Calculated properties

O<sub>5</sub>RbTcV in C2/c, #15 by r²SCAN+U => volume 14 Å³/atom